First-principles data

At the PBE+D3(BJ) level, trigonal WMoSSe3 [P3m1] shows an a of 3.246 Å, a cell parameter along the c axis of 25.20 Å, a ρ_calc of 7.924 g/cc, an avg. NN distance rNN of 2.490 Å, a smallest first-neighbour distance of sulfur of 2.413 Å and a longest S bond length in the first coordination shell of 2.419 Å.
At the rev-vdW-DF2 level, a sheet of Ge2SSe shows an E_vac − E_VBM of 4.55 eV.